monoclinic magnesium hexafluoroantimonate (MgSb2F12) in C2 was studied in r2SCAN+rVV10 and r2SCAN, where its elastic tensor component C11 equals 60.1 GPa, its elastic tensor component C12 equals 12.9 GPa, its elastic tensor component C13 equals 13.4 GPa, its elastic tensor component C22 equals 59.8 GPa, its elastic tensor component C23 equals 11.3 GPa and its elastic tensor component C33 equals 56.2 GPa.

rhombohedral zinc nickel iron oxide ZnNiFe4O8 in R3m was studied in r2SCAN+U and HSE06, where its elastic tensor component C11 equals 310 GPa, its elastic tensor component C12 equals 141 GPa, its elastic tensor component C13 equals 130 GPa, its elastic tensor component C33 equals 295 GPa, its elastic tensor component C44 equals 63.3 GPa and its elastic tensor component C14 equals 15.1 GPa.